First-principles data

| Formula | Space group | System | Theory | Remark | Result |
|---|---|---|---|---|---|
| orthorhombic Ta2SnSe4 | Imm2, orthorhombic | - | SevenNet-0 (machine-learned potential) | - | modulus of rigidity (Hill average) 14.10 GPa; VRH Young's modulus 38.84 GPa; Voigt-Reuss-Hill Poisson ratio ν_VRH 0.377; polycrystalline longitudinal sound velocity 3.040 km/s; transverse acoustic velocity vT in polycrystalline form 1.349 km/s; θD from elastic constants 156.3 K |
| tetragonal Y2Sb | P4/nmm, tetragonal | - | PET-MAD-S 1.6 (machine-learned potential) | - | modulus of rigidity (Hill average) 34.51 GPa; VRH Young's modulus 86.68 GPa; elastic modulus C11 92.81 GPa; elastic modulus C12 43.57 GPa; elastic modulus C13 29.62 GPa; elastic modulus C33 146.0 GPa |
| Ti6Ga2S | Fm-3m | - | GGA-PBEsol | - | modulus of rigidity (Hill average) 47.70 GPa; VRH Young's modulus 126.9 GPa; elastic modulus C11 169.4 GPa; elastic modulus C12 102.6 GPa; elastic modulus C44 60.59 GPa; Voigt-Reuss-Hill Poisson ratio ν_VRH 0.331 |
| Ni2CuAl | P4/mmm | - | EAM (force field) | doubtful: it relaxed to a cell whose proportions differ from the given one's by over 8% | modulus of rigidity (Hill average) 31.80 GPa; VRH Young's modulus 81.97 GPa; elastic modulus C11 88.14 GPa; elastic modulus C12 59.57 GPa; elastic modulus C13 51.69 GPa; elastic modulus C33 81.79 GPa |
| trigonal IrNi3Cu2 | P-3m1, trigonal | - | PET-OMat-S (machine-learned potential) | - | modulus of rigidity (Hill average) 79.97 GPa; VRH Young's modulus 211.1 GPa; elastic modulus C11 333.3 GPa; elastic modulus C12 137.6 GPa; elastic modulus C13 118.5 GPa; elastic modulus C33 341.4 GPa |
| tetragonal BeHgSiSe4 | I-4, tetragonal | at the lattice parameters of BeHgGeSe4 | PET-OMAD-S (machine-learned potential) | - | modulus of rigidity (Hill average) 24.20 GPa; VRH Young's modulus 60.04 GPa; elastic modulus C11 58.46 GPa; elastic modulus C12 25.20 GPa; elastic modulus C13 29.80 GPa; elastic modulus C33 61.09 GPa |
| trigonal FrKNaBi | P-3m1, trigonal | - | r²SCAN | - | modulus of rigidity (Hill average) 6.95 GPa; VRH Young's modulus 17.09 GPa; elastic modulus C11 24.86 GPa; elastic modulus C12 7.55 GPa; elastic modulus C13 6.65 GPa |
| rhombohedral C6H18B3Cl6N3Si3 | R3c, rhombohedral | - | rVV10 | - | modulus of rigidity (Hill average) 5.52 GPa; VRH Young's modulus 14.38 GPa; elastic modulus C11 23.21 GPa; elastic modulus C12 9.96 GPa; elastic modulus C13 7.05 GPa |
| monoclinic Al2Se3S2 | Cm, monoclinic | - | PET-OMAD-S (machine-learned potential) | - | modulus of rigidity (Hill average) 27.42 GPa; VRH Young's modulus 63.06 GPa; Voigt-Reuss-Hill Poisson ratio ν_VRH 0.150; polycrystalline longitudinal sound velocity 4.186 km/s; transverse acoustic velocity vT in polycrystalline form 2.686 km/s; θD from elastic constants 312.7 K |
| trigonal Pt2Ni3Sn4 | P3m1, trigonal | - | MACE-MPA-0 (machine-learned potential) | - | modulus of rigidity (Hill average) 44.86 GPa; VRH Young's modulus 119.3 GPa; elastic modulus C11 179.9 GPa; elastic modulus C12 105.6 GPa; elastic modulus C13 69.91 GPa; elastic modulus C33 199.7 GPa |
| rhombohedral MnCoF6 | R-3, rhombohedral | - | vdW-DF2 | not the ground state | modulus of rigidity (Hill average) 31.89 GPa; VRH Young's modulus 73.67 GPa; elastic modulus C11 67.33 GPa; elastic modulus C12 -4.36 GPa; elastic modulus C13 32.96 GPa; elastic modulus C33 99.63 GPa |
| rhombohedral SrScS2 | R-3m, rhombohedral | at the lattice parameters of CaScS2 | PET-OMAD-S (machine-learned potential) | - | modulus of rigidity (Hill average) 56.67 GPa; VRH Young's modulus 145.0 GPa; elastic modulus C11 174.1 GPa; elastic modulus C12 57.47 GPa; elastic modulus C13 89.64 GPa; elastic modulus C33 164.6 GPa |
| VAs | I41md | - | optB86b-vdW | - | modulus of rigidity (Hill average) 90.34 GPa; VRH Young's modulus 227.0 GPa; elastic modulus C11 254.3 GPa; elastic modulus C12 142.3 GPa; elastic modulus C13 102.1 GPa; elastic modulus C33 212.5 GPa |
| orthorhombic V3NbMn4 | Pmmm, orthorhombic | - | MACE-MPA-0 (machine-learned potential) | - | modulus of rigidity (Hill average) 86.92 GPa; VRH Young's modulus 233.3 GPa; Voigt-Reuss-Hill Poisson ratio ν_VRH 0.342; polycrystalline longitudinal sound velocity 6.881 km/s; transverse acoustic velocity vT in polycrystalline form 3.371 km/s; θD from elastic constants 484.0 K |
| Fe4NiAl5 | P4/mmm | - | EAM (force field) | - | modulus of rigidity (Hill average) 37.02 GPa; VRH Young's modulus 96.61 GPa; elastic modulus C11 104.3 GPa; elastic modulus C12 72.09 GPa; elastic modulus C13 71.86 GPa; elastic modulus C33 103.0 GPa |
| trigonal V6TeSe | P-3, trigonal | - | MACE-MPA-0 (machine-learned potential) | - | modulus of rigidity (Hill average) 52.68 GPa; VRH Young's modulus 139.9 GPa; maximum zone-centre phonon frequency ω_max of the modelled cell 175.6 cm^-1; relative energy E_rel (reference: Pm-3 ordering) -18.03 meV atom⁻¹; Voigt-Reuss-Hill Poisson ratio ν_VRH 0.328; polycrystalline longitudinal sound velocity 5.183 km/s |
| trigonal Fe3CoPdCu | P3m1, trigonal | - | EAM (force field) | - | modulus of rigidity (Hill average) 56.17 GPa; VRH Young's modulus 151.5 GPa; elastic modulus C11 275.8 GPa; elastic modulus C12 125.5 GPa; elastic modulus C13 101.6 GPa; elastic modulus C33 289.4 GPa |
| orthorhombic Mn2Au5Si | Pbam, orthorhombic | - | PET-OMat-S (machine-learned potential) | - | modulus of rigidity (Hill average) 25.33 GPa; VRH Young's modulus 70.62 GPa; Voigt-Reuss-Hill Poisson ratio ν_VRH 0.394; polycrystalline longitudinal sound velocity 3.234 km/s; transverse acoustic velocity vT in polycrystalline form 1.352 km/s; θD from elastic constants 177.7 K |
| orthorhombic Ge5Si4C | Imm2, orthorhombic | - | MACE-MPA-0 (machine-learned potential) | - | modulus of rigidity (Hill average) 39.38 GPa; VRH Young's modulus 102.2 GPa; Voigt-Reuss-Hill Poisson ratio ν_VRH 0.297; Vickers hardness (empirical model) 5.946 GPa; polycrystalline longitudinal sound velocity 5.736 km/s; transverse acoustic velocity vT in polycrystalline form 3.080 km/s |
| Sc2Co4SnGe | P4/nmm | - | PET-OMat-S (machine-learned potential) | - | modulus of rigidity (Hill average) 73.50 GPa; VRH Young's modulus 187.9 GPa; elastic modulus C11 242.4 GPa; elastic modulus C12 71.99 GPa; elastic modulus C13 103.6 GPa; elastic modulus C33 228.1 GPa |
| monoclinic Rh8AgAu | P2/m, monoclinic | - | PET-OMat-S (machine-learned potential) | - | modulus of rigidity (Hill average) 92.94 GPa; VRH Young's modulus 242.2 GPa; Voigt-Reuss-Hill Poisson ratio ν_VRH 0.303; polycrystalline longitudinal sound velocity 5.090 km/s; transverse acoustic velocity vT in polycrystalline form 2.706 km/s; θD from elastic constants 367.0 K |
| monoclinic Hf2TiTaO8 | C2/m, monoclinic | - | PET-OMat-S (machine-learned potential) | - | modulus of rigidity (Hill average) 96.98 GPa; VRH Young's modulus 251.9 GPa; Voigt-Reuss-Hill Poisson ratio ν_VRH 0.299; polycrystalline longitudinal sound velocity 6.441 km/s; transverse acoustic velocity vT in polycrystalline form 3.451 km/s; θD from elastic constants 499.4 K |
| rhombohedral VPd2Au | R-3m, rhombohedral | - | GGA-PBEsol | doubtful: differences from other cells or methods may come from unequal k-meshes, smearings or other settings | modulus of rigidity (Hill average) 57.62 GPa; VRH Young's modulus 157.3 GPa; elastic modulus C11 290.5 GPa; elastic modulus C12 171.0 GPa; elastic modulus C13 129.8 GPa; elastic modulus C33 313.3 GPa |
| tetragonal Pb4SnS3Se2 | I4/mmm, tetragonal | - | MACE-MPA-0 (machine-learned potential) | - | modulus of rigidity (Hill average) 22.44 GPa; VRH Young's modulus 58.05 GPa; elastic modulus C11 75.91 GPa; elastic modulus C12 47.06 GPa; elastic modulus C13 17.66 GPa; elastic modulus C33 104.8 GPa |